First-principles data

rev-vdW-DF2 gives Cl loss from SiCl₂* to give SiCl* and Cl* on Si-terminated C49-TiSi₂(021) (a axis shortest, b axis longest) (remark: not checked against measurements) a ΔE of reaction with adsorbates at infinite separation of -0.72 eV. scalar-relativistic LDA predicts that an isolated Ga⁰–Y⁰ atom pair (lowest-lying state found, classical elastic scattering, repulsive part of the interaction, vs. relative kinetic energy) (remark: not checked against measurements) has a transport cross section at 100 eV of 4.23 Å², a transport cross section at 300 eV of 2.58 Å², a transport cross section at 1000 eV of 1.41 Å² and a transport cross section at 3000 eV of 0.750 Å². ωB97M-V//ωB97X-D3(BJ) predicts that the Cd(OH)⁺ + OH dissociation channel of isolated Cd(OH)₂⁺ (remark: not checked against measurements) has a dissociation energy at 0 K of 1.43 eV. B2GP-PLYP-D3(BJ)//ωB97X-D3(BJ) gives the dissociation of CH₂SH into HSCH and H in the gas phase (parent molecule: sulfanylmethyl radical) (remark: not checked against measurements) a ΔE_diss(0 K) of 3.76 eV.